Simulation summary

* ordered Ba$_{0.5}$Sr$_{0.5}$TiO$_3$ (Cm, monoclinic): r2SCAN+rVV10 mass per unit volume 5.61 g/cc, energy relative to competing phases 3 meV/atom, cohesive energy 6.61 eV atom⁻¹
* ordered GeAs$_{0.5}$P$_{1.5}$ (Pnma, orthorhombic): r2SCAN mass per unit volume 3.63 g/cc, cohesive energy 3.47 eV atom⁻¹
* CsTlTa$_2$Se$_6$ (P1, triclinic): r2SCAN+rVV10 mass per unit volume 6.82 g/cc, cohesive energy 4.55 eV atom⁻¹, Fermi-level density of states 0.055 per eV per atom
* Na$_2$AlBS$_4$ (P2/c, monoclinic): r2SCAN+rVV10 mass per unit volume 2.31 g/cc, energy relative to competing phases 17 meV/atom, cohesive energy 4.22 eV atom⁻¹
* Mg2Zn3Se5 (I-4m2): r2SCAN mass per unit volume 4.40 g/cc, energy relative to competing phases 16 meV/atom, cohesive energy 3.13 eV atom⁻¹
* Sn$_3$O$_4$ (tritin tetraoxide) (P2$_1$/c, monoclinic): r2SCAN+rVV10 mass per unit volume 6.17 g/cc, energy relative to competing phases 25 meV/atom, cohesive energy 4.76 eV atom⁻¹
* Bi2NbO4(AsO4) (I-4): r2SCAN mass per unit volume 7.56 g/cc, energy relative to competing phases 7 meV/atom, cohesive energy 4.91 eV atom⁻¹
* NiAs-type barium monoxide: r2SCAN mass per unit volume 6.02 g/cc, energy relative to competing phases 120 meV/atom, cohesive energy 5.08 eV atom⁻¹; vs measured: BaO (Fm-3m): cohesive energy = 984 kJ/mol (heats of formation); BaO (cubic, Fm-3m): density = 5.992 g/cm³ (single crystal, 298 K)
* KY(CO3)2 (P312): r2SCAN mass per unit volume 2.91 g/cc, energy relative to competing phases 33 meV/atom, cohesive energy 6.01 eV atom⁻¹
* half-Heusler TaCoSn (F$\bar{4}$3m, cubic): r2SCAN mass per unit volume 11.48 g/cc, energy relative to competing phases -110 meV/atom, cohesive energy 5.56 eV atom⁻¹
* KAg3Se2 (C2/m): r2SCAN mass per unit volume 5.96 g/cc, energy relative to competing phases -8 meV/atom, cohesive energy 2.93 eV atom⁻¹
* TlScS$_2$ (P6$_3$/mmc, hexagonal): r2SCAN+rVV10 mass per unit volume 5.65 g/cc, energy relative to competing phases 31 meV/atom, cohesive energy 4.76 eV atom⁻¹